Calculated properties

When an O atom (bonded to 2 In, 1 Ga and 1 Zn at 1.89 to 2.22 Å) in amorphous form of InGaZnO4 (defect-free, quenched sample 7) is calculated with LAK on r2SCAN geometries (remark: such values missed their lab check; a learned potential made the glass), the ¹⁷O C_Q is -3.23 MHz.